First-principles data

| Crystal | Case | Method | Remark | Result |
|---|---|---|---|---|
| the gas-phase reaction HfCl4 + SiF(OH)(OSiH3)2 → Hf(OSiF(OSiH3)2)Cl3 + HCl | second reactant: a molecular model of a silanol beside a fluoride; surface modeled: silica | ωB97X-D3(BJ) | - | new Hf–O bond length in the first product 1.92 angstrom; Mayer bond index for the Hf-O bond formed in the first product 1.07; first product's Hirshfeld charge on hafnium 0.71 e; d(H–Cl) of the new bond in the second product 1.28 angstrom; Mayer's bond order for the new hydrogen-chlorine bond in the second-listed product 0.99 |
| gas-phase reaction Hf(CH3O)3Cp + HOSiH2OSiH2OH → Hf(OSiH2OSiH2OH)(CH3O)3 + CpH | second reactant: a molecular model of a pair of neighbouring silanols; surface modeled: silica | ωB97X-D3(BJ) | the new group bends back onto the metal, which a surface may not allow | new Hf–O bond length in the first product 2.00 angstrom; Mayer bond index for the Hf-O bond formed in the first product 0.86; first product's Hirshfeld charge on hafnium 0.84 e |
| second transition state in the aqueous cleavage of the Hf-O bond of Hf(OH)3-OSi(OH)3 (a cluster model of a silicate of Hf) by F⁻ | 3 further explicit waters, etchant at 1 mol/L, a path on which the metal first binds the new group; at this point: 2 H transfers | B3LYP-D4/C-PCM | - | internuclear distance of the scissile Hf–O bond to the leaving group 2.260 angstrom; imaginary-mode frequency νi (magnitude) 906 cm⁻¹ |
| transition state in the aqueous cleavage of the Hf-O bond of Hf(OH)2F-OHf(OH)3 (a cluster model of HfO2) by water | 3 further explicit waters, in pure water, hydrolysis; at this point: Hf-O breaks | B3LYP-D4/C-PCM | - | internuclear distance of the scissile Hf–O bond to the leaving group 3.039 angstrom; imaginary-mode frequency νi (magnitude) 81 cm⁻¹ |